Calculated properties

Formula; System; Method; Remark; Result
a-InZnO (In:Zn = 2:1); "O atom (bonded to 2 In and 2 Zn; 3.64 Å from the defect) at an O vacancy (charge 0; the missing O was bonded to 3 In and 1 Zn; nearest metals In at 1.7 Å, Zn at 1.8 Å, In at 2.2 Å, In at 3.0 Å and In at 3.3 Å)"; HSE06 on r2SCAN geometries; "such values missed their lab check; a learned potential made the glass; it may ionize in a larger cell"; electric quadrupole coupling constant C_Q of the O-17 nucleus 2.03 MHz
amorphous InGaZnO_x (In/Ga/Zn molar ratio 1/3/2); O atom (bonded to 2 Ga and 1 Zn at 1.81 to 2.07 Å), non-defective cell, melt-quench realization 2; LAK on r2SCAN geometries; "such values missed their lab check; a learned potential made the glass"; electric quadrupole coupling constant C_Q of the O-17 nucleus 4.33 MHz
amorphous InGaZnO4; "O atom (bonded to 2 In, 1 Ga and 1 Zn; 3.76 Å from the defect) at interstitial H (charge -1; as a hydroxyl; nearest metals Ga at 2.6 Å, Zn at 2.6 Å, Zn at 2.7 Å, In at 3.0 Å and Ga at 3.2 Å)"; LAK on r2SCAN geometries; "such values missed their lab check; a learned potential made the glass; it may ionize in a larger cell; metals trap two of the electrons, and in HSE06 such forms are almost never as stable as charge +1; includes a lasting rearrangement of the glass"; electric quadrupole coupling constant C_Q of the O-17 nucleus -2.66 MHz
amorphous-phase In2O3; "O atom (bonded to 4 In; 2.54 Å from the defect) at interstitial H (charge -1; as H on metal; nearest metals In at 1.9 Å, In at 1.9 Å, In at 2.7 Å, In at 2.7 Å and In at 3.4 Å)"; r2SCAN meta-GGA; "such values missed their lab check; a learned potential made the glass; usually not the lowest form at this charge; includes a lasting rearrangement of the glass"; "electric quadrupole coupling constant C_Q of the O-17 nucleus -2.30 MHz; η_Q 0.41"
amorphous InGaZnO_x (In/Ga/Zn molar ratio 10/1/1); "O atom (bonded to 4 In; 3.80 Å from the defect) at interstitial H (charge -1; as H on metal; nearest metals In at 1.8 Å, In at 2.1 Å, In at 2.8 Å, In at 2.8 Å and In at 2.8 Å)"; HSE06 on r2SCAN geometries; "such values missed their lab check; a learned potential made the glass; usually not the lowest form at this charge"; electric quadrupole coupling constant C_Q of the O-17 nucleus 2.84 MHz
amorphous InGaZnO_x (In/Ga/Zn molar ratio 4/2/3); "O atom (neighbours Ga at 1.93 Å (which has 3 O), In at 2.07 Å (4 O), In at 2.09 Å (5 O), Zn at 2.21 Å (5 O); 2.95 Å from the defect) at an O vacancy holding one H (charge +1; as H on metal; the missing O was bonded to 1 In, 1 Ga and 1 Zn; nearest metals Ga at 1.9 Å, Zn at 2.3 Å, In at 2.6 Å, Zn at 3.0 Å and In at 3.5 Å)"; HSE06 on r2SCAN geometries; "such values missed their lab check; a learned potential made the glass"; "electric quadrupole coupling constant C_Q of the O-17 nucleus 3.62 MHz; η_Q 0.45"
amorphous InGaZnO_x (In/Ga/Zn molar ratio 4/1/1); "O atom (bonded to 3 In; to 3 In and 1 Ga without the defect; 2.72 Å from the defect) at an O vacancy holding one H (charge -1; as H on metal; the missing O was bonded to 2 In and 2 Ga; nearest metals Ga at 1.8 Å, Ga at 2.2 Å, In at 2.3 Å, In at 2.3 Å and Ga at 3.4 Å)"; HSE06 on r2SCAN geometries; "such values missed their lab check; a learned potential made the glass; the structure isn't a minimum in HSE06; it may ionize in a larger cell; metals trap two of the electrons, and in HSE06 such forms are almost never as stable as charge +1; the sign means little, as η is near 1"; electric quadrupole coupling constant C_Q of the O-17 nucleus 3.23 MHz
a-InZnO (In:Zn = 1:1); "O atom (bonded to 3 In and 1 Zn; 2.63 Å from the defect) at interstitial H (charge -1; as H on metal; nearest metals In at 1.8 Å, Zn at 1.9 Å, In at 2.5 Å, In at 2.8 Å and Zn at 2.8 Å)"; r2SCAN meta-GGA; "such values missed their lab check; a learned potential made the glass; usually not the lowest form at this charge"; "electric quadrupole coupling constant C_Q of the O-17 nucleus -1.92 MHz; η_Q 0.27"
a-InZnO (In:Zn = 1:2); "O atom (bonded to 1 In and 3 Zn; 2.81 Å from the defect) at an O vacancy holding one H (charge +1; as H on metal; the missing O was bonded to 2 In and 2 Zn; nearest metals Zn at 2.0 Å, Zn at 2.1 Å, In at 2.1 Å, In at 2.4 Å and Zn at 3.4 Å)"; LAK on r2SCAN geometries; "such values missed their lab check; a learned potential made the glass"; electric quadrupole coupling constant C_Q of the O-17 nucleus -2.33 MHz
a-InGaO (In:Ga = 1:1); "O atom (bonded to 3 In; 3.85 Å from the defect) at interstitial H (charge -1; as a hydroxyl; nearest metals Ga at 2.5 Å, In at 2.6 Å, Ga at 2.8 Å, In at 3.2 Å and In at 3.3 Å)"; HSE06 on r2SCAN geometries; "such values missed their lab check; a learned potential made the glass; metals trap two of the electrons, and in HSE06 such forms are almost never as stable as charge +1"; electric quadrupole coupling constant C_Q of the O-17 nucleus 4.92 MHz
amorphous In-Ga oxide (In:Ga = 2:1); "O atom (bonded to 2 In and 2 Ga; 3.55 Å from the defect) at interstitial H (charge +1; as a hydroxyl; nearest metals In at 2.4 Å, In at 2.6 Å, In at 2.7 Å, In at 2.7 Å and Ga at 2.9 Å)"; LAK on r2SCAN geometries; "such values missed their lab check; a learned potential made the glass; the sign means little, as η is near 1"; electric quadrupole coupling constant C_Q of the O-17 nucleus -2.35 MHz
amorphous-phase Ga2O3; "O atom (bonded to 3 Ga; 2.04 Å from the defect) at interstitial H (charge -1; as a hydroxyl; nearest metals Ga at 2.5 Å, Ga at 2.5 Å, Ga at 2.6 Å, Ga at 2.7 Å and Ga at 2.7 Å)"; LAK on r2SCAN geometries; "such values missed their lab check; a learned potential made the glass; metals trap two of the electrons, and in HSE06 such forms are almost never as stable as charge +1; includes a lasting rearrangement of the glass"; electric quadrupole coupling constant C_Q of the O-17 nucleus 5.15 MHz
a-GaZnO (Ga:Zn = 2:1); O atom (bonded to 3 Ga at 1.85 to 2.20 Å), non-defective cell, melt-quench realization 2; r2SCAN with semicore states; "such values missed their lab check; a learned potential made the glass"; electric quadrupole coupling constant C_Q of the O-17 nucleus 4.65 MHz
amorphous In-Ga-Zn oxide (In:Ga:Zn = 1:1:2); O atom (bonded to 1 In and 2 Ga at 1.87 to 2.26 Å), defect-free, quenched sample 1; HSE06 on r2SCAN geometries; "such values missed their lab check; a learned potential made the glass"; electric quadrupole coupling constant C_Q of the O-17 nucleus -4.14 MHz
amorphous InGaZnO_x (In/Ga/Zn molar ratio 1/2/1); "O atom (bonded to 2 Ga and 1 Zn; 2.96 Å from the defect) at an O vacancy holding two H (charge 0; as two H on metals; the missing O was bonded to 1 Ga and 3 Zn; nearest metals Zn at 1.7 Å, Zn at 1.9 Å, Zn at 1.9 Å, Ga at 2.4 Å and In at 3.5 Å)"; HSE06 on r2SCAN geometries; "such values missed their lab check; a learned potential made the glass; includes a lasting rearrangement of the glass"; electric quadrupole coupling constant C_Q of the O-17 nucleus 5.58 MHz
amorphous In-Ga-Zn oxide (In:Ga:Zn = 3:1:1); O atom (bonded to 1 In and 3 Zn at 1.98 to 2.17 Å), defect-free, quenched sample 4; HSE06 on r2SCAN geometries; "such values missed their lab check; a learned potential made the glass"; electric quadrupole coupling constant C_Q of the O-17 nucleus 2.32 MHz
amorphous InGaZnO_x (In/Ga/Zn molar ratio 2/2/1); "O atom (bonded to 3 In and 1 Ga; to 2 In and 1 Ga without the defect; 3.74 Å from the defect) at interstitial H (charge -1; as a hydroxyl; nearest metals In at 2.6 Å, In at 2.6 Å, In at 2.8 Å, Zn at 3.1 Å and In at 3.2 Å)"; HSE06 on r2SCAN geometries; "such values missed their lab check; a learned potential made the glass; metals trap two of the electrons, and in HSE06 such forms are almost never as stable as charge +1; includes a lasting rearrangement of the glass"; electric quadrupole coupling constant C_Q of the O-17 nucleus -4.67 MHz
amorphous In-Ga-Zn oxide (In:Ga:Zn = 2:1:2); "O atom (bonded to 2 In and 1 Zn; 2.67 Å from the defect) at an O vacancy (charge +2; the missing O was bonded to 1 In, 1 Ga and 1 Zn; nearest metals Zn at 2.3 Å, Ga at 2.7 Å, In at 3.0 Å, In at 3.1 Å and Ga at 3.4 Å)"; r2SCAN meta-GGA; "such values missed their lab check; a learned potential made the glass"; "electric quadrupole coupling constant C_Q of the O-17 nucleus 5.46 MHz; η_Q 0.54"
a-InGaO (In:Ga = 3:1); "O atom (bonded to 4 In; 2.44 Å from the defect) at interstitial H (charge -1; as a hydroxyl; nearest metals In at 2.6 Å, Ga at 2.6 Å, In at 2.8 Å, In at 2.8 Å and In at 3.1 Å)"; r2SCAN meta-GGA; "such values missed their lab check; a learned potential made the glass; it may ionize in a larger cell; metals trap two of the electrons, and in HSE06 such forms are almost never as stable as charge +1; includes a lasting rearrangement of the glass"; "electric quadrupole coupling constant C_Q of the O-17 nucleus 2.75 MHz; η_Q 0.78"
a-InZnO (In:Zn = 1:3); "O atom (bonded to 1 In and 3 Zn; 3.61 Å from the defect) at an O vacancy holding two H (charge +2; as one H on metal and a hydroxyl; the missing O was bonded to 1 In and 3 Zn; nearest metals Zn at 1.9 Å, Zn at 1.9 Å, In at 2.4 Å, Zn at 2.5 Å and Zn at 3.0 Å)"; LAK on r2SCAN geometries; "such values missed their lab check; a learned potential made the glass"; electric quadrupole coupling constant C_Q of the O-17 nucleus -1.73 MHz
amorphous InGaZnO_x (In/Ga/Zn molar ratio 1/4/1); O atom (bonded to 1 In and 2 Ga at 1.82 to 2.07 Å), non-defective cell, melt-quench realization 1; HSE06 on r2SCAN geometries; "such values missed their lab check; a learned potential made the glass"; electric quadrupole coupling constant C_Q of the O-17 nucleus 6.61 MHz
amorphous InGaZnO_x (In/Ga/Zn molar ratio 1/1/4); "O atom (bonded to 1 Ga and 3 Zn; 2.99 Å from the defect) at an O vacancy holding one H (charge -1; as H on metal; the missing O was bonded to 1 Ga and 3 Zn; nearest metals Ga at 1.7 Å, Zn at 2.0 Å, Zn at 2.5 Å, Zn at 2.6 Å and Zn at 3.3 Å)"; LAK on r2SCAN geometries; "such values missed their lab check; a learned potential made the glass; it may ionize in a larger cell; metals trap two of the electrons, and in HSE06 such forms are almost never as stable as charge +1; includes a lasting rearrangement of the glass"; electric quadrupole coupling constant C_Q of the O-17 nucleus 2.69 MHz
amorphous InGaZnO_x (In/Ga/Zn molar ratio 3/1/2); "O atom (neighbours Ga at 1.90 Å (which has 4 O), Zn at 1.96 Å (3 O), Zn at 2.08 Å (4 O), In at 2.26 Å (5 O); 2.98 Å from the defect) at an O vacancy (charge +2; the missing O was bonded to 1 In and 2 Zn; nearest metals Zn at 2.2 Å, In at 2.6 Å, Zn at 2.9 Å, Zn at 3.2 Å and In at 3.2 Å)"; LAK on r2SCAN geometries; "such values missed their lab check; a learned potential made the glass"; "electric quadrupole coupling constant C_Q of the O-17 nucleus 2.41 MHz; η_Q 0.59"
amorphous InGaZnO_x (In/Ga/Zn molar ratio 2/1/1); "O atom (bonded to 2 In and 2 Ga; 3.65 Å from the defect) at an O vacancy holding one H (charge -1; as H on metal; the missing O was bonded to 2 In and 1 Ga; nearest metals In at 1.9 Å, Ga at 2.1 Å, In at 2.3 Å, Zn at 2.7 Å and Zn at 3.2 Å)"; r2SCAN meta-GGA; "such values missed their lab check; a learned potential made the glass; it may ionize in a larger cell; metals trap two of the electrons, and in HSE06 such forms are almost never as stable as charge +1"; "electric quadrupole coupling constant C_Q of the O-17 nucleus -2.78 MHz; η_Q 0.83"
amorphous Ga-Zn oxide (Ga:Zn = 1:1); "O atom (bonded to 1 Ga and 3 Zn; 3.48 Å from the defect) at interstitial H (charge +1; as a hydroxyl; nearest metals Ga at 2.4 Å, Ga at 2.6 Å, Zn at 2.6 Å, Zn at 2.6 Å and Zn at 2.6 Å)"; LAK on r2SCAN geometries; "such values missed their lab check; a learned potential made the glass; includes a lasting rearrangement of the glass"; electric quadrupole coupling constant C_Q of the O-17 nucleus -2.50 MHz
amorphous In-Ga oxide (In:Ga = 1:2); "O atom (bonded to 3 Ga; 3.87 Å from the defect) at interstitial H (charge -1; as H on metal; nearest metals Ga at 1.5 Å, Ga at 2.1 Å, In at 2.8 Å, Ga at 2.8 Å and In at 2.9 Å)"; r2SCAN meta-GGA; "such values missed their lab check; a learned potential made the glass; usually not the lowest form at this charge"; "electric quadrupole coupling constant C_Q of the O-17 nucleus 5.63 MHz; η_Q 0.66"